Simulation summary

When C replacing O, plus added H, near the interface of an amorphous SiO2 layer on amorphous InGaZnO4 (within non-crystalline InGaZnO4, 2.5 Å from interface no. 2) is calculated with HISS (remark: one site in one model; a metastable level in HSE06; includes a wider rearrangement of the stack; its depth differs with its charge; the same calculation in HSE06 missed its lab check), the transition level above valence band of amorphous InGaZnO4 (0/-1) is 2.06 eV.